{"formula": "Ge(110), with one F on each top Ge atom", "case": "etch step (*Ge)GeF3 + Br(g) → *Ge• + GeBrF3(g) (Br• breaking the last Ge-Ge back bond; once the site has reacted with 2 F2), 1.36 nm² cell", "xc": "r2SCAN+rVV10", "remark": "not checked against measurements; other bonds change too; without the halogen atom's spin-orbit coupling", "reaction energy at infinite separation of both reactants and products [eV]": -1.43, "energy of the adsorbed product state with respect to the separated reactants [eV]": -2.07}
{"formula": "otherwise uncovered (11-20) surface of InN", "case": "reaction OH* → O* + H* (decomposition of an adsorbed fragment; the group's H moves to a surface N atom that is three or more bonds from its site, and its O atom bonds to a surface In atom that is two bonds from its site) at two bonded surface atoms (In-OH and N-H), 1.40 nm² cell", "xc": "r2SCAN+rVV10", "remark": "the reference surface relaxed to a lower form", "transition-state interatomic distance of the H–N bond made in the reaction [Å]": 1.22, "transition-state interatomic distance of the O–In bond made in the reaction [Å]": 2.28, "TS bond length of the O–H bond that is cleaved [Å]": 1.32, "minimum possible magnitude of the imaginary frequency at the saddle point [cm⁻¹]": 1191}
{"formula": "(110) facet of NiF2", "case": "reaction Ni(OCH3)* + F* → Ni vacancy + NiF(OCH3)(g) at a top Ni atom (originally bonded to 5 F), 1.20 nm² cell", "xc": "RPBE//r2SCAN+rVV10", "remark": "not checked against measurements", "E_des of the etch product [eV]": 2.44}
{"formula": "SiO2", "sg": "P42/mnm", "case": "rutile-type structure, in tension along [001], other stresses relaxed", "xc": "r2SCAN", "remark": "past the first instability in r2SCAN", "true stress at 32.5% elongation [GPa]": 63.6}
{"formula": "an extra O atom in amorphous Zr41Si11N48", "case": "in one cell, at the most stable site, with nearby atoms Si 1.71, Zr 2.24, Zr 2.27, Zr 2.29 Å away", "xc": "r2SCAN", "remark": "a most stable site has a host atom moved to another place, and a lower one may have been missed; a learned potential made the glass", "QTAIM charge on O [e]": -1.56, "rough estimate of the partial volume of oxygen [Å³]": 5.2, "max. host atom displacement (Zr moves most) [Å]": 1.53}
{"formula": "substitutional C on the Si site near the interface of SiO2 on the polar faces of 4H-SiC, model 3", "case": "0.8 Å into the 4H-SiC from interface 1, the Si face, (0001), of 4H-SiC against SiO2, at a site bonded to 3 C + 1 O", "xc": "HSE06", "remark": "one site in one model", "net spin magnetic moment in charge state +1 [Bohr magnetons]": 1, "distance from the C atom to its nearest bonded neighbor, O, in the +1 charge state [Å]": 1.335, "IAO partial charge on C (charge state +1) [e]": 0.39, "Hirshfeld spin moment of the C atom carrying the most spin, charge state +1 [Bohr magnetons]": 0.57}
{"formula": "MgO", "sg": "Fm-3m", "case": "Ti on Mg's site, charge +1, spin 1/2, about D4h symmetry", "xc": "PBEsol on HSE06 geometries", "total spin-up minus spin-down population of the Mg atoms [electrons]": 0.02, "total spin-up minus spin-down population of the O atoms [electrons]": 0.12, "total spin-up minus spin-down population of the Ti atoms [electrons]": 0.85}
{"formula": "bilayer of MoSiGeN4 (N-Ge-N-Mo-N-Si-N from the bottom) on WSi2N4 sliding from AbBcBbA BcCaCcB to AbBcBbA CaAbAaC stacking", "case": "sites lettered from the bottom, anions in capitals, strained to a common lattice", "xc": "LDA", "remark": "not checked against measurements", "lattice const. [Å]": 2.905, "Δ(V_vac,top − V_vac,bottom) [mV]": -232.5, "switchable vertical polarization in 2D (half the absolute difference in areal dipole density between the two states) [pC/m]": 1.029, "sliding barrier (out of AbBcBbA BcCaCcB stacking) [meV per unit cell]": 13.75, "sliding barrier per area (out of AbBcBbA BcCaCcB stacking) [meV/Å²]": 1.881, "sliding barrier (out of AbBcBbA CaAbAaC stacking) [meV per unit cell]": 8.17}
{"formula": "homogeneous gas-phase protolytic reaction between Ti(NH2)Cl3 and NH3 producing Ti(NH2)2Cl2 and HCl", "xc": "PW6B95-D3(BJ)//ωB97X-D3(BJ)", "remark": "the same calculation in ωB97M-V missed its lab check on activation energies; the saddle lies below the separated products", "enthalpy of activation at 298 K (singlet pathway, from separated reactants) [kJ mol⁻¹]": 61.0}
{"formula": "freestanding HfO2 membrane with (011) faces and 6 cation layers, derived from the polar oIII polymorph (Pca2_1)", "case": "polar axis c, with 1 × (OH⁻ added on the positive face and H⁺ added on the negative face) per 37 Å² cell", "xc": "HSE06 on r2SCAN+rVV10 geometries", "remark": "not checked against measurements; the bare film is only metastable", "H2O adsorption energy per pair of charges placed on the faces, relative to the clean slab (negative if exothermic) [eV]": -3.075}
{"formula": "polar Pca2_1 Hf0.5Zr0.5O2(001) slab between the (110) faces of two tungsten electrodes shorted together", "case": "8 cation planes thick, ordered alloy, bcc W strained to fit the film, abrupt single-domain model, polarization counted from cubic fluorite, polarized from bottom to top, with one added H atom between cation planes 3 and 4 from the bottom, one per 79 Å², neutral cell", "xc": "r2SCAN+rVV10", "remark": "not checked against measurements", "nearest O neighbor distance of the added H, relaxed geometry [Å]": 0.97, "nearest Hf neighbor distance of the added H, relaxed geometry [Å]": 2.40}
{"formula": "amorphous oxide with a metal composition of In:Ga:Zn = 1:3:2", "case": "Ga atom (bonded to 5 O; 3.86 Å from the defect) at an O vacancy (charge 0; the missing O was bonded to 1 In and 2 Ga; nearest metals Ga at 1.6 Å, Ga at 1.8 Å, In at 2.5 Å, Ga at 3.0 Å and Zn at 3.2 Å)", "xc": "r2SCAN", "remark": "such values missed their lab check; a learned potential made the glass", "⁷¹Ga C_Q [MHz]": 22.8, "ηQ": 0.75}